Computed values

Crystal  Space group  Functional  Result
ordered BaSe0.25S0.75  P2/m  r²SCAN+rVV10  closest Ba–S contact distance 3.16 Å; closest Ba–Se contact distance 3.24 Å
BaRuZnP  P4/nmm  r2SCAN  electric field gradient V_zz at P -1.73 ×10²¹ V/m²; (V_xx − V_yy)/V_zz at the P site 0.00
F6MgNi  R-3m  r²SCAN+U+rVV10 shifted to the HSE06 gap  lowest photon energy with direct absorption coefficient α_dir ≥ 1 μm⁻¹ 4.50 eV; calculated absorption threshold measured from the band-gap energy 0.24 eV; lowest photon energy with direct absorption coefficient α_dir ≥ 10 μm⁻¹ 4.62 eV; absorption coefficient at 589 nm from direct transitions 0.00 per μm; ideal solar cell efficiency for a 0.5 μm thick absorber with direct absorption only 0.0 %
AgBa4O12Ta3  Im-3m  r2SCAN  formation energy -2.99 eV atom⁻¹